Computed values

Task: estimate the transition-state theory on r2SCAN+rVV10 result for the reaction O-WF5* + AlEt3 → O-WEtF4* + AlEt2F (ligand swap with a co-reactant; following O-H* + WF6 → O-WF5* + HF; the grafted W is bonded to one O of the surface) on hydroxylated (101) surface of α-cristobalite SiO2, 4.9 OH nm⁻², all single silanols (A = 1.63 nm² per surface cell) (remark: not checked against measurements; the products lie above the transition state).
Answer: log10[k(100 °C)/s⁻¹], starting from the adsorbed state 5.7, log10[k(200 °C)/s⁻¹], starting from the adsorbed state 7.0, log10[k(300 °C)/s⁻¹], starting from the adsorbed state 7.8 and log10[k(400 °C)/s⁻¹], starting from the adsorbed state 8.4